Computed values

When SnGe5SeTe5 [Cm] is calculated with PBEsol, the formation energy is -0.2 eV/atom.
When monoclinic InSc$_{2}$Se$_{4}$Tl [P2/m] is calculated with revTPSS (remark: doubtful: it includes the strain energy of another functional's geometry), the formation energy is -1.3 eV/atom.
When orthorhombic AuGa$_{2}$Zn [Cmcm] is calculated with PBEsol, the formation energy is -0.1 eV/atom.
When hexagonal Bi$_{2}$Nb$_{6}$Zn [P$\bar{6}$2m] is calculated with PBEsol, the formation energy is 0.1 eV/atom.
When BaPd4O8 [R-3m] is calculated with HSE06, the formation energy is -0.6 eV/atom.
When Ru3Al4 [R-3m] is calculated with MS-PBEl, the formation energy is -0.5 eV/atom.
We ran LDA on trigonal Ag$_{3}$Pt$_{4}$Rh [P3m1] (remark: doubtful: it includes the strain energy of another functional's geometry) and found that its formation energy is 0.1 eV/atom.
When cubic NiO$_{6}$SrTaY [F$\bar{4}$3m] is calculated with HSE06, the formation energy is -2.8 eV/atom.
When rhombohedral Cd$_{3}$SeTe$_{3}$Zn [R3m] is calculated with r2SCAN, the formation energy is -0.6 eV/atom.
When orthorhombic Cd$_{2}$CuO$_{4}$Sn [Imm2] is calculated with LDA (remark: doubtful: it relaxed to a cell whose proportions differ from the given one's by over 8%), the formation energy is -1.0 eV/atom.
When Au6In2Ag [C2/m] is calculated with BEEF-vdW, the formation energy is -0.1 eV/atom.
When orthorhombic Au$_{2}$GeS$_{2}$Se$_{2}$Sr [P2$_{1}$2$_{1}$2] (P21212 order with 54% unlike pairs) is calculated with r2SCAN, the formation energy is -0.8 eV/atom.